[GGA-PBEsol] MgCd3STe3 in #160: harmonic mean of the directional hole effective masses = 0.190 m_0, GH = 13.60 GPa, Young's modulus (Voigt–Reuss–Hill average) = 36.89 GPa, C11 = 64.74 GPa, C12 = 32.69 GPa
[BLYP] LuCuO2 in R-3m: V/N = 16 Å^3/atom
[PBEsol+D3(BJ)] CaAl2S4 (calcium thioaluminate) in #166 (remark: without LO-TO splitting): top zone-centre optical mode = 594 cm-1
[GGA-PBEsol] intermetallic PtCu2Al2 in #156: bulk elastic modulus = 140 GPa
[HSE] Ti6InGe in P-6m2: average DOS within approximately ±0.2 eV of the Fermi level = 0.461 states/eV per atom
[HSE12+SOC] intermetallic Mg2NiGa3 in #25, cell parameters taken from Mg2PdGa3 (remark: doubtful: the k-mesh, or the interpolation on it, may be too coarse): average DOS within approximately ±0.2 eV of the Fermi level = 0.312 states/eV per atom
[DSH] potassium barium bismuth antimonide (K2Ba2BiSb) in #115, -2.25% biaxial strain parallel to (100), zero out-of-plane strain: calculated band gap = 1.9 eV
[GGA-PBEsol] hafnium ruthenium silicide (HfRu2Si2) in #139: V/N = 15 Å^3/atom
[r²SCAN] Zn2SSe in #115 (remark: doubtful: two programs disagree under PBEsol): κL,c(300 K) = 15.89 W/m·K
[MACE-MPA-0 (machine-learned potential)] intermetallic ZrCoCuZn in #216: polycrystalline longitudinal sound velocity = 4.555 km/s, polycrystalline shear wave velocity = 1.720 km/s, elastic Debye temperature θD = 238.3 K
[r²SCAN] TaZrN in P4/nmm: C33 = 270.5 GPa, C44 = 40.31 GPa, Poisson's ratio (Voigt–Reuss–Hill average) = 0.350, polycrystalline longitudinal sound velocity = 5.252 km/s, polycrystalline shear wave velocity = 2.522 km/s, elastic Debye temperature θD = 343.7 K
[r²SCAN] HfPd2Au in Fmmm: a-axis lattice constant = 5.710 Å, lattice parameter b = 5.714 Å, lattice constant c = 8.078 Å, theoretical density = 14.83 g/cm^3, average distance from each atom to its closest neighbor = 2.855 Å, average distance between Pd and its 12 nearest neighbours = 2.856 Å